{"formula": "tetragonal Pb3SnTi2O9", "sg": "P4mm", "xc": "DFT-PBEsol", "remark": "doubtful: it relaxed to a cell whose proportions differ from the given one's by over 8%", "average volume per atom [Å³/atom]": 13.0}